Calculated properties

* Cu4PdY (P-6m2), H interstitial (H_i): DFT (r2SCAN) H–host binding energy for a single guest atom 0.10 eV, relaxation volume of one H interstitial 2.0 Å^3, net spin moment change of the simulation cell after inserting one hydrogen atom 0.00 μB
* Ca2Pt (P-62m), H interstitial (H_i): DFT (r2SCAN) H–host binding energy for a single guest atom 0.32 eV, relaxation volume of one H interstitial 3.9 Å^3, net spin moment change of the simulation cell after inserting one hydrogen atom 0.00 μB
* Cu2ScSi2 (I4/mmm), H interstitial (H_i): DFT (r2SCAN) H–host binding energy for a single guest atom -0.97 eV, relaxation volume of one H interstitial 2.3 Å^3, net spin moment change of the simulation cell after inserting one hydrogen atom 0.00 μB
* LiPtAlSi (F-43m), interstitial H: DFT (r2SCAN) H–host binding energy for a single guest atom 0.28 eV, relaxation volume of one H interstitial 41.8 Å^3, net spin moment change of the simulation cell after inserting one hydrogen atom 0.00 μB